Q: What does PBEsol ΔSCF on r2SCAN+rVV10 geometries give for a Si atom (in a molecule with no bond to the surface; bonded to N and 3 C) of intact adsorbed trimethyl(pyrrolidino)silane on hydroxylated α-Al₂O₃(0001) surface with 15.3 bridging OH groups per nm² (coverage 0.73 per nm²) (remark: not checked against measurements)?
A: The core-level Si 2p3/2 binding-energy shift (relative to Si bonded to N and 3 C in gaseous SiMe3(NC4H8)) is -0.65 eV.